{"compound": "baddeleyite-type hafnium dioxide", "system": "H-vacancy pair (Hᵢ–V_Hf)", "method": "r2SCAN", "remark": "the host may rearrange around v_Hf–H_i(0); the host may rearrange around v_Hf(-1)", "binding energy of the complex (positive means attraction) for (V_Hf-Hᵢ)⁰ from V_Hf¹⁻ + Hᵢ¹⁺ [eV]": 1.70}
{"compound": "zinc-blende CdTe", "space_group": "F-43m", "system": "Ag on Cd's site next to a vacancy of Te", "method": "HSE06", "binding energy of the complex (positive means attraction) for (Ag_Cd-V_Te)¹⁺ from Ag_Cd¹⁻ + V_Te²⁺ [eV]": 0.82, "binding energy of the complex (positive means attraction) for (Ag_Cd-V_Te)¹⁻ from Ag_Cd¹⁻ + V_Te⁰ [eV]": 0.35}
{"compound": "cubic yttrium(III) oxide", "space_group": "Ia-3, #206", "system": "Al-Al pair (AlY–AlY)", "method": "HSE06", "binding energy of the complex (positive means attraction) for (Al_Y-Al_Y)¹⁺ from Al_Y⁰ + Al_Y¹⁺ [eV]": 0.76, "binding energy of the complex (positive means attraction) for (Al_Y-Al_Y)⁰ from Al_Y⁰ + Al_Y⁰ [eV]": 0.41, "binding energy of the complex (positive means attraction) for (Al_Y-Al_Y)¹⁻ from Al_Y¹⁻ + Al_Y⁰ [eV]": 0.53}
{"compound": "2H-aluminium nitride", "system": "Zn-S pair (ZnAl–SN)", "method": "r2SCAN", "binding energy of the complex (positive means attraction) for (S_N-Zn_Al)¹⁺ from S_N¹⁺ + Zn_Al⁰ [eV]": 0.52, "binding energy of the complex (positive means attraction) for (S_N-Zn_Al)⁰ from S_N¹⁺ + Zn_Al¹⁻ [eV]": 1.06}
{"compound": "theta-aluminium oxide", "system": "vacancy-vacancy pair (VO–VAl)", "method": "HSE06", "remark": "v_Al(+2) can rearrange into a lower defect; the host may rearrange around v_Al(+2)", "binding energy of the complex (positive means attraction) for E_F at the VBM [eV]": 0.66}
{"compound": "alpha-quartz silicon dioxide", "space_group": "P3₂21, #154", "system": "Zr-C pair (ZrSi–CO)", "method": "HSE06", "remark": "C_O–Zr_Si(-2) has rearranged away from the named sites", "binding energy of the complex (positive means attraction) for E_F at the CBM [eV]": 0.97}
{"compound": "periclase (magnesia)", "system": "Sc-Ga pair (ScMg–GaMg)", "method": "HSE06", "binding energy of the complex (positive means attraction) for (Ga_Mg-Sc_Mg)²⁺ from Ga_Mg¹⁺ + Sc_Mg¹⁺ [eV]": -0.48, "binding energy of the complex (positive means attraction) for (Ga_Mg-Sc_Mg)⁰ from Ga_Mg¹⁻ + Sc_Mg¹⁺ [eV]": 0.62, "binding energy of the complex (positive means attraction) for (Ga_Mg-Sc_Mg)¹⁻ from Ga_Mg¹⁻ + Sc_Mg⁰ [eV]": 0.46}
{"compound": "zinc-blende indium(III) phosphide", "space_group": "F-43m, #216", "system": "Sn-Sn pair (SnIn–SnIn)", "method": "HSE06", "binding energy of the complex (positive means attraction) for E_F at the VBM [eV]": -0.29, "binding energy of the complex (positive means attraction) for E_F at midgap [eV]": -0.29, "binding energy of the complex (positive means attraction) for E_F at the CBM [eV]": -0.29, "binding energy of the complex (positive means attraction) for neutral pair from neutral constituents [eV]": -0.29}
{"compound": "monoclinic zirconium oxide", "space_group": "P2₁/c, #14", "system": "vacancy-Al pair (VO–AlZr)", "method": "HSE06", "binding energy of the complex (positive means attraction) for (Al_Zr-V_O)²⁺ from Al_Zr⁰ + V_O²⁺ [eV]": 0.98, "binding energy of the complex (positive means attraction) for (Al_Zr-V_O)¹⁺ from Al_Zr¹⁻ + V_O²⁺ [eV]": 1.20, "binding energy of the complex (positive means attraction) for (Al_Zr-V_O)⁰ from Al_Zr¹⁻ + V_O¹⁺ [eV]": 0.64, "binding energy of the complex (positive means attraction) for (Al_Zr-V_O)¹⁻ from Al_Zr¹⁻ + V_O⁰ [eV]": 0.11}
{"compound": "beta-trisilicon tetranitride", "system": "Ti-Si pair (TiSi–SiN)", "method": "HSE06", "remark": "some electrons of Si_N–Ti_Si(-4) may be the host's own; Si_N–Ti_Si(-4) may not be converged", "binding energy of the complex (positive means attraction) for E_F at the CBM [eV]": -0.08}
{"compound": "hexagonal lanthanum(III) oxide", "space_group": "P-3m1, #164", "system": "O-Si pair (Oᵢ–Si_La)", "method": "HSE06", "binding energy of the complex (positive means attraction) for (Si_La-Oᵢ)²⁺ from Si_La¹⁺ + Oᵢ¹⁺ [eV]": 0.32, "binding energy of the complex (positive means attraction) for (Si_La-Oᵢ)¹⁺ from Si_La¹⁺ + Oᵢ⁰ [eV]": -0.20, "binding energy of the complex (positive means attraction) for (Si_La-Oᵢ)¹⁻ from Si_La¹⁺ + Oᵢ²⁻ [eV]": 1.04}
{"compound": "cubic indium sesquioxide", "system": "Si-F pair (SiIn–FO)", "method": "r2SCAN", "binding energy of the complex (positive means attraction) for (F_O-Si_In)²⁺ from F_O¹⁺ + Si_In¹⁺ [eV]": 0.13}
{"compound": "beta-gallia", "space_group": "C2/m, #12", "system": "Hf-C pair (HfGa–CO)", "method": "r2SCAN", "remark": "the host may rearrange around C_O–Hf_Ga(+2)", "binding energy of the complex (positive means attraction) for (C_O-Hf_Ga)²⁺ from C_O¹⁺ + Hf_Ga¹⁺ [eV]": -0.49}
{"compound": "2H-molybdenum(IV) sulfide", "space_group": "P6₃/mmc, #194", "system": "vacancy-W pair (VMo–WMo)", "method": "HSE06", "binding energy of the complex (positive means attraction) for E_F at the VBM [eV]": -0.11, "binding energy of the complex (positive means attraction) for E_F at midgap [eV]": -0.12, "binding energy of the complex (positive means attraction) for neutral pair from neutral constituents [eV]": -0.11}
{"compound": "h-BN", "space_group": "P63/mmc", "system": "Al on B's site next to N on B's site", "method": "HSE06", "remark": "some electrons of Al_B–N_B(-2) may be the host's own; the host may rearrange around Al_B–N_B(-2); some electrons of Al_B(-2) may be the host's own", "binding energy of the complex (positive means attraction) for (Al_B-N_B)²⁻ from Al_B²⁻ + N_B⁰ [eV]": 0.86}
{"compound": "CuAu-I ordered InGaAs₂", "space_group": "P-4m2, #115", "system": "Be-Be pair (BeGa–BeGa), ordered mixed crystal", "method": "r2SCAN", "remark": "Be_Ga–Be_Ga(-2) can rearrange into a lower defect", "binding energy of the complex (positive means attraction) for (Be_Ga-Be_Ga)²⁻ from Be_Ga¹⁻ + Be_Ga¹⁻ [eV]": -0.29}